At the DFT-r2SCAN level, W7Ta [P-4m2, #115] shows a formation enthalpy of 0.07 eV/atom.
According to DFT-r2SCAN, Li4I3Br [Pm-3m] (remark: doubtful: it includes the strain energy of another functional's geometry) has a formation enthalpy of -1.56 eV/atom.
According to PW91, YScInN3 [I4mm, #107] (remark: doubtful: it includes the strain energy of another functional's geometry) has a formation enthalpy of -1.34 eV/atom.
At the PET-OMAD-S (machine-learned potential) level, LuHf2B6 [R-3m, #166] shows a formation enthalpy of -0.91 eV/atom.
At the DFT-PBE level, WSiAs [P4/nmm] shows a formation enthalpy of -0.07 eV/atom.
According to SevenNet-l3i5 (machine-learned potential), WTiC [R3m, #160] has a formation enthalpy of -0.45 eV/atom.
At the DFT-r2SCAN level, Co3NiAl4 [Im-3m] (remark: doubtful: it includes the strain energy of another functional's geometry) shows a formation enthalpy of -0.60 eV/atom.
At the DFT-PBE level, AgCuIn3 [P3m1, #156] (remark: doubtful: it includes the strain energy of another functional's geometry) shows a formation enthalpy of 0.08 eV/atom.
According to PET-MAD-S 1.6+D3(BJ) (machine-learned potential), ordered Mg0.5Zn0.5Se [P3m1, #156] has a formation enthalpy of -1.14 eV/atom.
According to DFT-r2SCAN, SrPbMo2O8 [I-4, #82] (remark: doubtful: it includes the strain energy of another functional's geometry) has a formation enthalpy of -2.39 eV/atom.
At the DFT-r2SCAN level, MoSiC2 [P63mc] shows a formation enthalpy of 0.21 eV/atom.
According to DFT-PBEsol, AsB3N4 [P-43m, #215] has a formation enthalpy of -0.07 eV/atom.